We ran DFT-PBEsol on monolayer Ga$_{2}$Se$_{3}$ in the α-In$_{2}$Se$_{3}$ structure (at +4% biaxial strain, uniform polarization reversal at fixed lattice) (remark: not checked against measurements) and found that its switching barrier is 39.53 meV per 5-atom cell.